DFT results

r2SCAN meta-GGA gives RhNiCu2 (space group Pmm2) an electronic density of states near the Fermi level (within about 0.4 eV) of 0.826 states/eV per atom, a DOS spin polarization near EF of -41.01 %, a maximum phonon frequency at Γ (simulation cell) of 274.2 cm^-1 and a largest atomic spin magnetic moment of 0.740 μB.

MACE-MPA-0 (machine-learned potential) predicts that MnCo5Pt2 (space group I4/mmm) has a lowest optical phonon frequency at Γ (imaginary shown as negative) of 31.43 cm^-1.

DFT (PBEsol) gives BaPdZn₂ (space group R3̄m, #166) (+2.4% (0001) biaxial strain) an atomic volume of 24 Å^3/atom.

rSCAN gives Mg3ZnO4 (space group Pmm2) (remark: doubtful: it includes the strain energy of another functional's geometry) a formation enthalpy of -2.7 eV atom⁻¹.

optB88-vdW gives As₂Ga₅P₂Sb (space group R3m, #160) (under 1.5 GPa) a calculated band gap of 0.0 eV.

MACE-MPA-0 (machine-learned potential) predicts that CsO₆SbTe (space group P312, #149) has an atomic volume of 19 Å^3/atom.

SevenNet-l3i5 (machine-learned potential) predicts that LuAuO2 (space group P63/mmc) has an incompressibility of 121 GPa.

PBEsol+D3(BJ) predicts that F₂KLi (space group C2/m, #12) has a formation enthalpy of -3.0 eV atom⁻¹.